Computed values

[DFT (r2SCAN)] Sc3GeN in Pm-3m, at 12 GPa: average DOS within approximately ±0.2 eV of the Fermi level = 0.503 states/eV per atom
[r2SCAN+rVV10] Ti in P6/mmm: average DOS within approximately ±0.2 eV of the Fermi level = 0.831 states/eV per atom, mean carrier speed at the Fermi energy = 2.155 10⁵ m/s
[DFT-LDA] Mo3CAs in Cmcm, +1.5% isotropic strain within the (001) plane: average DOS within approximately ±0.2 eV of the Fermi level = 0.781 states/eV per atom
[HSE12s+SOC] TaV7 in I4/mmm, [001], [100] shear strain component = +3%: average DOS within approximately ±0.2 eV of the Fermi level = 1.362 states/eV per atom
[optPBE-vdW] Hf2NbGa in Cmcm: average DOS within approximately ±0.2 eV of the Fermi level = 0.839 states/eV per atom
[DFT (PBEsol)] YSc2P3 in I4/mmm: average DOS within approximately ±0.2 eV of the Fermi level = 0.129 states/eV per atom, arithmetic mean of the Voigt and Reuss shear moduli = 63.28 GPa, Young's modulus (Voigt–Reuss–Hill average) = 156.2 GPa, elastic tensor component C11 = 176.5 GPa, elastic tensor component C12 = 83.58 GPa, elastic tensor component C13 = 32.03 GPa
[DFT (PBEsol)] RhCo3Ag3Cu in P-4m2, -0.75% isotropic strain within the (110) plane: average DOS within approximately ±0.2 eV of the Fermi level = 1.100 states/eV per atom, spin polarization ratio near the Fermi energy = -68.64 %, maximum local spin moment = 1.771 μ_B, energy relative to the unstrained structure = 1.370 meV per atom, avg. in-plane stress (+ = tension) = -2.111 GPa
[hybrid DFT (HSE06)] Ge3S2Te4 in P3m1, pressurized to 3 GPa: average DOS within approximately ±0.2 eV of the Fermi level = 0.444 states/eV per atom
[BLYP] Rh4AgCu in Amm2: average DOS within approximately ±0.2 eV of the Fermi level = 1.695 states/eV per atom
[AM05] Hf4WC2N3 in I4mm: average DOS within approximately ±0.2 eV of the Fermi level = 0.339 states/eV per atom
[SCAN] Mg2RuCu in P4/mmm: average DOS within approximately ±0.2 eV of the Fermi level = 0.434 states/eV per atom, mean carrier speed at the Fermi energy = 4.820 10⁵ m/s
[TPSS] Hg2Sn2S3Te in P4mm: average DOS within approximately ±0.2 eV of the Fermi level = 0.324 states/eV per atom
[hybrid DFT (HSE06)] U2NiZnSn2 in P-6m2: average DOS within approximately ±0.2 eV of the Fermi level = 0.518 states/eV per atom, spin polarization ratio near the Fermi energy = 22.93 %, maximum local spin moment = 2.302 μ_B
[DFT (r2SCAN)] TiIrCuIn in F-43m, +0.8% isotropic strain within the (111) plane: average DOS within approximately ±0.2 eV of the Fermi level = 0.795 states/eV per atom, mean carrier speed at the Fermi energy = 3.105 10⁵ m/s, energy relative to the unstrained structure = 1.596 meV per atom, avg. in-plane stress (+ = tension) = 2.150 GPa
[vdW-DF-C09] La4Rh2Cu3Au in Cm, -1% isotropic strain within the (001) plane: average DOS within approximately ±0.2 eV of the Fermi level = 0.630 states/eV per atom
[rev-vdW-DF2] MoTe2 in P6_3mc, fixed ZrTe2 cell: average DOS within approximately ±0.2 eV of the Fermi level = 0.821 states/eV per atom